First-principles data

* O-vacancy defect near the interface between SiO2 and Ge(001), 1.7 Å into the amorphous SiO2 from interface 2, at a site bonded to 2 Si: HISS (remark: one site in one model; shallow levels aren't counted) thermodynamically stable charge state across the entire band gap of Ge 0.00 e
* B-substituted Ge dangling-bond site (two Ge and one O back-bonds) near the HfO2/Ge(001) interface, 0.3 Å into the Ge from interface 2, the lower (001) face of Ge against HfO2: TASK (remark: one site in one model; shallow levels aren't counted) thermodynamically stable charge state across the entire band gap of Ge 0.00 e
* interstitial H near the interface of pseudomorphic Ge on Si(001), 0.0 Å into the Si from interface 1, bonded to 1 Ge + 1 Si at charge +1, bonded to 1 Si at charge -1: HSE06 (remark: one site in one model; shallow levels aren't counted) thermodynamically stable charge state across the entire band gap of Ge -1 e
* O dangling bond (backed by one Ge) with F in place of the O near the interface of GeO2 on Ge(001), 5.0 Å into the amorphous GeO2 from interface 2: HSE06 (remark: one site in one model; shallow levels aren't counted) thermodynamically stable charge state across the entire band gap of Ge 0.00 e